breaking of the Si-H bond of SiH₃-H by HF₂⁻ ions accompanied by NH₄⁺ in aqueous solution, explicit solvation by 3 extra waters, 1 molar etchant in preassociated form, associative channel | ωB97M-V/SMD//B3LYP-D4 (remark: this method missed its lab check) | in vacuo electronic energy contribution to the free energy of activation at 25 °C: 19.9 kJ/mol | implicit-solvent correction to the activation free energy at 25 °C: 10.7 kJ/mol | ΔZPE‡ at 25 °C: 2.1 kJ/mol | thermal enthalpy contribution to the Gibbs free energy of activation at 25 °C: 0.0 kJ/mol | entropic contribution (−TΔS‡) to the Gibbs free energy of activation at 25 °C: 39.1 kJ/mol